Calculated properties

Na on the Cd site in CdTe (μ_i = μ_i(pure element) for every species) was studied in rev-vdW-DF2 with HSE06 band edges (remark: not checked against measurements), where its E_form (E_F at midgap) equals 0.00 eV and its stable charge state q at midgap E_F equals -1 e.
Within rev-vdW-DF2 with HSE06 band edges, Pd on the Bi site in rhombohedral Bi2Se3 (R-3m, rhombohedral) (μ_i = μ_i(pure element) for every species) (remark: not checked against measurements) is found to have an E_form (E_F at midgap) of 1.28 eV and a stable charge state q at midgap E_F of 1 e.
Interstitial Ta in cubic La2O3 (Ia-3) (with the pure elements as reservoirs) was studied in r2SCAN with HSE06 band edges (remark: a lower state may be missing; an unsure finite-size correction; not checked against measurements), where its E_form (E_F at midgap) equals -0.44 eV and its stable charge state q at midgap E_F equals 5 e.
Within HSE06, interstitial P in Ge4Se3S (P-1) (an ordered alloy, with the pure elements as reservoirs) (remark: a lower state may be missing; not checked against measurements) is found to have an E_form (E_F at midgap) of 1.11 eV, a stable charge state q at midgap E_F of -1 e, a formation energy in the +3 charge state with the Fermi level at the valence band maximum of 1.13 eV, a formation energy in the +1 charge state with the Fermi level at the valence band maximum of 1.46 eV and a formation energy in the -1 charge state with the Fermi level at the valence band maximum of 1.84 eV.
A Mn interstitial in GeAsSe (Pnna, orthorhombic) (μ_i = μ_i(pure element) for every species) was studied in r2SCAN+rVV10 with HSE06 band edges (remark: a lower state may be missing; not checked against measurements), where its E_form (E_F at midgap) equals 0.23 eV and its stable charge state q at midgap E_F equals 2 e.
Si on the Al site in GaAl3P4 (P-43m, cubic) (atomically ordered alloy, each species in equilibrium with its pure elemental phase) was studied in HSE06 (remark: not checked against measurements), where its E_form (E_F at midgap) equals 1.06 eV, its stable charge state q at midgap E_F equals 1 e and its formation energy in the +1 charge state with the Fermi level at the valence band maximum equals -0.09 eV.
Ru on the Al site in Al4Sb3As (P-43m, cubic) (atomically ordered alloy, each species in equilibrium with its pure elemental phase) was studied in rev-vdW-DF2 with HSE06 band edges (remark: not checked against measurements), where its E_form (E_F at midgap) equals 2.50 eV and its stable charge state q at midgap E_F equals 0.00 e.
Pb on the Sb site in orthorhombic Sb2Se3 (Wyckoff 4c, CN = 6 (Se), d_avg = 2.95 Å, μ_i = μ_i(elemental phase)) was studied in r2SCAN+rVV10 with HSE06 band edges (remark: not checked against measurements), where its E_form (E_F at midgap) equals -0.60 eV and its stable charge state q at midgap E_F equals -1 e.